WSSe (P-3m1), P substituting for Se (P_Se), 25% P-doped by GFN1-xTB (tight binding) → calculated gap between filled and empty levels 0.000 eV
InAl6P7 (Cm), neutral Al vacancy defect (Vac_Al) (site 3 of 6), 42-atom simulation cell by PBE → calculated gap between filled and empty levels 0.000 eV
Ga4TeSe2S (P3m1), neutral Ga vacancy defect (Vac_Ga) (site 2 of 4), 32-atom simulation cell by PBE+D4 → calculated gap between filled and empty levels 0.000 eV
GeSi2 (P-1), neutral Ge vacancy (next to 2 Ge and 2 Si), 24-atom cell by PBE → calculated gap between filled and empty levels 0.000 eV
marcasite RuP2, Co substituting for Ru (Co_Ru), 25% Co-doped by PBEsol → calculated gap between filled and empty levels 0.000 eV
CdS (R3m), N substituting for S (N_S) (site 3 of 7), 14.3% N-doped by PBEsol → calculated gap between filled and empty levels 0.000 eV
Ge3Si3N8 (Cc), C substituting for N (C_N) (site 4 of 8), 1/16 substitution by PBE+D3(BJ) → calculated gap between filled and empty levels 0.305 eV
beta-Si3N4 (P63/m), C substituting for N (C_N) (site 1 of 2), 1/16 substitution by PBE0 → calculated gap between filled and empty levels 2.572 eV, net spin moment of the cell 1 μB, largest spin moment on one atom 0.385 μB
Sn6GeSi5 (P1) by PBE+D3 → calculated gap between filled and empty levels 0.000 eV
GaN (Cmc21), Zn substituting for Ga, under -1.2% of biaxial strain in the (11-20) plane, 1 in 16 by PBEsol0 → calculated gap between filled and empty levels 0.000 eV
Al6C3N2 (R-3m), neutral C vacancy defect (Vac_C) (4-fold site), 33-atom simulation cell by PBEsol+D3(BJ) → calculated gap between filled and empty levels 0.041 eV
CuAu-I ordered InGaAs2 (P-4m2), Ge substituting for In (Ge_In), 1/8 substitution by PBE → calculated gap between filled and empty levels 0.000 eV